a threefold-coordinated Ge with two Si and one Ge neighbours and an unpaired dangling bond, near SiO2 on relaxed Si0.5Ge0.5(001) (0.9 Å into the Si0.5Ge0.5 from interface 1, total charge 0, reaction: Ge• + HCl → Ge-Cl + H) was studied in HISS (remark: one path at one site in one model; the released atom ends up bonded, not free; an end point may not be fully relaxed; the path dips below its start; the path dips below its end; the products have a lower arrangement; not checked against measurements), where its reaction energy (final less initial state) equals -0.33 eV.

Within r²SCAN, silver substituting for titanium in cubic strontium titanium trioxide (space group Pm-3m, cubic) is found to have a Bader charge of the Ag atom (defect charge +1) of 1.58 e, a Bader charge of the Ag atom (defect charge 0) of 1.44 e, a Bader charge of the Ag atom (defect charge -1) of 1.30 e, a Bader charge of the Ag atom (defect charge -2) of 1.06 e and a Bader charge of the Ag atom (defect charge -3) of 0.73 e.

Within BEEF-vdW on rev-vdW-DF2 geometries, an ordered monolayer of the amine C8H19N (R-NH2 → RNH2*, R = octyl) on Ti(0001) (clean surface) (remark: this kind of calculation missed its lab check; r2SCAN+rVV10's magnetism here may be an artefact; at one density or more, without spin, though the layer may be magnetic) is found to have a packing density with the lowest energy per molecule (out of 3.85, 4.49 and 5.39) of 4.49 molecules/nm².

Within LAK on r2SCAN geometries, a Zn atom (bonded to 4 O; 3.05 Å from the defect) at an O vacancy (charge +2; the missing O was bonded to 1 Ga and 3 Zn; nearest metals Zn at 1.7 Å, Zn at 2.4 Å, Ga at 2.4 Å, Zn at 3.0 Å and Ga at 3.3 Å) in non-crystalline In–Ga–Zn oxide with [In]:[Ga]:[Zn] = 1:1:2 (remark: such values missed their lab check; a learned potential made the glass; includes a lasting rearrangement of the glass) is found to have a quadrupole coupling C_Q of ⁶⁷Zn of 28.3 MHz.

Ca on Al's site next to a vacancy of O in alpha-Al2O3 (space group R-3c) (charge 0, spin 1/2, about C1 symmetry, nucleus: O with 4 Al at 1.87 to 2.04 Å, 1.95 Å from the atom with the most spin) was studied in HSE06, where its isotropic ¹⁷O hyperfine coupling a equals -20.9 MHz, its axial ¹⁷O hyperfine coupling b (A∥ = a + 2b) equals -4.39 MHz, its quadrupole coupling eQVzz/h of ¹⁷O equals 1.54 MHz, its field-gradient asymmetry η equals 0.52, its net spin on the atom (in its Voronoi cell) equals 0.032 electrons and its net s spin on the atom (in its PAW sphere) equals 0.002 electrons.

the Ti(C2H5)Cl3···Al(C2H5)2(CH3) product complex formed by gas-phase ligand exchange between Ti(CH3)Cl3 and Al(C2H5)3 (singlet) was studied in PW6B95-D3(BJ)//ωB97X-D3(BJ) (remark: not checked against measurements), where its enthalpy at 298 K relative to the separated reactants equals -53.7 kJ/mol.

Within r2SCAN on r2SCAN+rVV10 geometries, the adsorbed product of the step O-H* + SiH2(NEt2)2 → O-SiH2(NEt2)* + HNEt2 on hydroxylated wurtzite ZnO(10-10), with 3.0 terminal OH, 3.0 bridging OH and 3.0 H2O per nm² (coverage 0.75 per nm²) (remark: the product may have lower forms) is found to have a shift of the vacuum level by the adsorbate (relative to the adsorbate-free surface) of 0.10 eV.

Within PBE0-D3(BJ)//ωB97X-D3(BJ), the gas-phase dissociation Zr(NHMe)(NMe2)3 → Zr(NHMe)(NMe2)2 + NMe2 (remark: not checked against measurements) is found to have a bond dissociation energy at 0 K of 3.59 eV.

Within HSE06, interstitial platinum in B20 ruthenium monosilicide (with the pure elements as reservoirs) (remark: an unsure finite-size correction; a lower state may be missing; a hybrid suits this metal reservoir poorly; not checked against measurements) is found to have a formation energy with Fermi level in mid gap of 5.26 eV, a most stable charge with Fermi level in mid gap of -1 e, a formation energy with Fermi level at valence band top (charge +1) of 5.14 eV, a formation energy with Fermi level at valence band top (charge 0) of 5.27 eV, a formation energy with Fermi level at valence band top (charge -1) of 5.63 eV and a formation energy with Fermi level at valence band top (charge -2) of 6.10 eV.

The band of the rock of CH3 bonded to N (mixed with the antisymmetric N-C stretch of CH3 bonded to N; the 3rd highest in wavenumber of 3 such; 6 modes per cell) at the reacting site after the step La-O-H* + Hf(NMe2)4 → La-O-Hf(NMe2)3* + HNMe2 (earlier: LaCp3 binds at O-H and loses Cp as CpH, then H2O replaces the grafted group's Cp with OH, releasing CpH (twice)) on hydroxylated α-cristobalite SiO2(101) (single silanols, 4.9 OH/nm²) (1.6 nm² cell) was studied in rev-vdW-DF2 (remark: not checked against measurements; other bonds also changed, which the equation doesn't show; the product may have lower forms), where its infrared intensity (per cell, field normal to the surface) equals 3.3 km/mol.

Phosphorus substituting for nitrogen next to manganese substituting for gallium in wurtzite gallium mononitride (charge 0, spin 2, about C3v symmetry, nucleus: Mn with 3 N at 1.99 Å and 1 P at 2.24 Å, part of the defect and with the most spin) was studied in r2SCAN on HSE06 geometries (remark: transition-metal guests' couplings missed their lab check; the orbital term is left out, and may be large), where its isotropic ⁵⁵Mn hyperfine coupling a equals -54.5 MHz and its axial ⁵⁵Mn hyperfine coupling b (A∥ = a + 2b) equals -26.4 MHz.

An H atom (neighbours In at 1.85 Å (which has 5 O), In at 2.02 Å (5 O); nearest O at 2.54 and 2.71 Å) at an O vacancy holding one H (charge -1; as H on metal; the missing O was bonded to 4 In; nearest metals In at 1.9 Å, In at 2.2 Å, In at 2.4 Å, In at 2.4 Å and In at 3.4 Å) in am-In2O3 was studied in r²SCAN (remark: such values missed their lab check, which had only other elements; a learned potential made the glass; it may ionize in a larger cell; metals trap two of the electrons, and in HSE06 such forms are almost never as stable as charge +1; includes a lasting rearrangement of the glass; the sign means little, as η is near 1), where its quadrupole coupling C_Q of ²H equals 0.035 MHz and its field-gradient asymmetry η equals 0.97.

Within HISS, a Si vacancy near the interface of Si4O5N2 on Si(001) (3.4 Å into the Si from interface 1, at a site bonded to 4 Si) (remark: one site in one model; a nearby site is lower; a lower state of another sort isn't counted; a broken-symmetry spin state; the same calculation in HSE06 missed its lab check) is found to have a transition level above valence band of Si (+1/0) of 0.19 eV and a transition level above valence band of Si (0/-1) of 1.08 eV.

Within r2SCAN on r2SCAN+rVV10 geometries, an O atom (bonded to H and O; accepting an H bond from O, donating an H bond to O) of intact adsorbed H2O2 on hydroxylated m-HfO2(001) at a bridging OH coverage of 7.6 nm⁻² (coverage 0.95 per nm²) (remark: less sure, as electrons probably drifted into a level that the hole pulls down) is found to have a Bader charge of O (with the core hole, counting its charge) of -0.37 e and an adsorbate's gain of Bader electrons with the core hole (which overstates the charge transfer) of 0.42.

Within optB88-vdW//rev-vdW-DF2, the reaction Ni(CH3CH(CH2)CH3)(tmeda)Cl* → Ni(tmeda)Cl* + CH3CH(CH2)CH3* on Al-terminated NiAl(100) (tmeda: tetramethylethylenediamine) (remark: this method puts whole depositions too far uphill) is found to have a reaction energy (each species adsorbed separately) of -3.19 eV.

A Zn atom (bonded to 4 O; 3.65 Å from the defect) at an O vacancy (charge 0; the missing O was bonded to 1 In and 3 Zn; nearest metals Zn at 1.5 Å, Zn at 2.0 Å, Zn at 2.4 Å, In at 2.5 Å and Zn at 3.1 Å) in a-In-Zn-O (cation ratio In:Zn = 1:5) was studied in r²SCAN (remark: such values missed their lab check; a learned potential made the glass), where its quadrupole coupling C_Q of ⁶⁷Zn equals -8.5 MHz and its field-gradient asymmetry η equals 0.75.

Within HSE06, rhodium substituting for cadmium in zincblende cadmium monosulfide is found to have a distance from the Rh atom to its nearest neighbour, S (charge +2) of 2.26 Å, a displacement of the Rh atom from the lattice site (charge +2) of 0.07 Å, a distance from the Rh atom to its nearest neighbour, S (charge +1) of 2.30 Å, a displacement of the Rh atom from the lattice site (charge +1) of 0.02 Å, a distance from the Rh atom to its nearest neighbour, S (charge 0) of 2.43 Å and a displacement of the Rh atom from the lattice site (charge 0) of 0.03 Å.

The band of the in-plane vibration of H bonded to three Ru (the lower in wavenumber of 2 such; one mode per cell) at the reacting site after the step MeOH → OMe* + H* (MeOH dissociates at a bond to H) on Ru(0001) with hcp-site O at one-quarter-monolayer coverage in a (2×2) arrangement (1.0 nm² cell) was studied in rev-vdW-DF2 (remark: such values missed their lab check in r2SCAN+rVV10; the product may have lower forms), where its harmonic wavenumber equals 687 cm-1.

An O atom (bonded to 3 In at 2.07 to 2.17 Å) in non-crystalline In–Ga–Zn oxide with [In]:[Ga]:[Zn] = 2:1:1 (defect-free, quenched sample 8) was studied in HSE06 on r2SCAN geometries (remark: such values missed their lab check; a learned potential made the glass), where its quadrupole coupling C_Q of ¹⁷O equals 5.64 MHz.

Within HSE06 on r2SCAN geometries, a Ga atom (bonded to 4 O at 1.82 to 1.89 Å) in a-In-Ga-O (cation ratio In:Ga = 2:1) (defect-free, quenched sample 7) (remark: such values missed their lab check; a learned potential made the glass) is found to have a quadrupole coupling C_Q of ⁷¹Ga of 14.9 MHz.

cleavage of SiHCl3* into SiHCl2* + Cl* on a NbSi2(10-12) slab terminated by Si and pre-covered by 7.8 CH3 per nm² (1.53 nm² cell) was studied in optB88-vdW//rev-vdW-DF2 (remark: not checked against measurements; the surface itself rearranges; may include a further rebuilding of the surface), where its reaction energy (each species adsorbed separately) equals -0.19 eV.

Si on La's site next to a vacancy of La in hexagonal La2O3 (space group P-3m1) (charge -1, spin 1/2, about C1 symmetry, nucleus: La with 7 O at 2.26 to 2.93 Å, 2.51 Å from the atom with the most spin) was studied in HSE06 (remark: this charge is never the stable one), where its net spin on the atom (in its Voronoi cell) equals -0.005 electrons, its net d spin on the atom (in its PAW sphere) equals -0.003 electrons and its net f spin on the atom (in its PAW sphere) equals -0.001 electrons.

Within r2SCAN ΔSCF on r2SCAN+rVV10 geometries, an O atom (in CO; bonded to C) of reacted Mo(CO)6 (split into C5MoO5 (on N and Si) and CO (on N and Si)) on bare β-Si3N4 (0001) surface (coverage 0.67 per nm²) (remark: not checked against measurements; the surface is metastable, as it has a lower form; other products may be lower) is found to have an initial-state part of the O 1s shift (relative to O bonded to C in gaseous hexacarbonylmolybdenum) of -2.03 eV.

Zn_Si near the a-SiO2/a-InGaZnO4 interface (1.1 Å into the amorphous SiO2 from interface 1, at a site bonded to 4 O) was studied in HSE06 (remark: one site in one model; a metastable level; includes a wider rearrangement of the stack; involves a charge at which the stack's own anions bond to each other; not converged with the cell's size; this method missed its lab check; includes rebonding), where its mass-weighted displacement ΔQ between the charge states (0/-1) equals 25.3 amu^½ Å.